Computed values

At the r²SCAN+U level, NpMnTlCl6 in P-31c shows a Bader partial charge averaged over Tl sites of 0.80 e, a Bader partial charge averaged over Mn sites of 1.47 e, a Bader partial charge averaged over Np sites of 2.12 e and a Bader partial charge averaged over Cl sites of -0.73 e.
At the DFT-r2SCAN level, WTi4 in P21/m shows a Bader partial charge averaged over Ti sites of 0.48 e and a Bader partial charge averaged over W sites of -1.90 e.
According to DFT-r2SCAN, strontium magnesium niobate in P-3m1 has a Bader partial charge averaged over Sr sites of 1.65 e, a Bader partial charge averaged over Mg sites of 1.76 e, a Bader partial charge averaged over Nb sites of 2.84 e and a Bader partial charge averaged over O sites of -1.37 e.
At the r²SCAN+rVV10 level, C5H14Cl4N3Sb in P-1 shows a Bader partial charge averaged over N sites of -1.29 e, a Bader partial charge averaged over H sites of 0.12 e, a Bader partial charge averaged over Sb sites of 1.68 e, a Bader partial charge averaged over C sites of 0.61 e and a Bader partial charge averaged over Cl sites of -0.63 e.
According to DFT-r2SCAN, Rh3Mn2La in P6/mmm has a Bader partial charge averaged over La sites of 1.55 e, a Bader partial charge averaged over Mn sites of 0.58 e and a Bader partial charge averaged over Rh sites of -0.91 e.
According to DFT-r2SCAN, Ni3MgSr2As4 in P-4m2 has a Bader partial charge averaged over Sr sites of 1.39 e, a Bader partial charge averaged over Mg sites of 1.60 e, a Bader partial charge averaged over Ni sites of -0.14 e and a Bader partial charge averaged over As sites of -0.99 e.
According to r²SCAN+U, Ba3MnRu2O9 in P-3m1 has a Bader partial charge averaged over Ba sites of 1.60 e, a Bader partial charge averaged over Mn sites of 1.62 e, a Bader partial charge averaged over Ru sites of 2.06 e and a Bader partial charge averaged over O sites of -1.17 e.
At the r²SCAN+U level, CoCu2F6 in C2/m shows a Bader partial charge averaged over Cu sites of 1.45 e, a Bader partial charge averaged over Co sites of 1.58 e and a Bader partial charge averaged over F sites of -0.74 e.
At the r²SCAN+rVV10 level, RbCeTiSe4 in P21/m shows a Bader partial charge averaged over Rb sites of 0.83 e, a Bader partial charge averaged over Ce sites of 1.83 e, a Bader partial charge averaged over Ti sites of 1.65 e and a Bader partial charge averaged over Se sites of -1.08 e.
At the DFT-r2SCAN level, SnInZn in P-1 shows a Bader partial charge averaged over Zn sites of -0.14 e, a Bader partial charge averaged over In sites of 0.10 e and a Bader partial charge averaged over Sn sites of 0.03 e.
At the DFT-r2SCAN level, Ga2AuPdSr in P4/nmm shows a Bader partial charge averaged over Sr sites of 1.43 e, a Bader partial charge averaged over Pd sites of -1.04 e, a Bader partial charge averaged over Au sites of -0.87 e and a Bader partial charge averaged over Ga sites of 0.24 e.
According to DFT-r2SCAN, Cu3Sr4Si in Pmm2 has a Bader partial charge averaged over Sr sites of 1.24 e, a Bader partial charge averaged over Cu sites of -1.16 e and a Bader partial charge averaged over Si sites of -1.46 e.
At the r²SCAN+U level, Hg2Ni2OF6 in Fd-3m shows a Bader partial charge averaged over Hg sites of 1.22 e, a Bader partial charge averaged over Ni sites of 1.50 e, a Bader partial charge averaged over O sites of -0.94 e and a Bader partial charge averaged over F sites of -0.75 e.
According to DFT-r2SCAN, PdRb3F5 in P4/mbm has a Bader partial charge averaged over Rb sites of 0.90 e, a Bader partial charge averaged over Pd sites of 1.04 e and a Bader partial charge averaged over F sites of -0.75 e.
According to r²SCAN+U, MoSn2Sr3O9 in C2/m has a Bader partial charge averaged over Sr sites of 1.64 e, a Bader partial charge averaged over Sn sites of 2.61 e, a Bader partial charge averaged over Mo sites of 2.37 e and a Bader partial charge averaged over O sites of -1.39 e.
At the DFT-r2SCAN level, BaGa2P4O14 in P-1 shows a Bader partial charge averaged over Ba sites of 1.71 e, a Bader partial charge averaged over Ga sites of 2.15 e, a Bader partial charge averaged over P sites of 3.89 e and a Bader partial charge averaged over O sites of -1.54 e.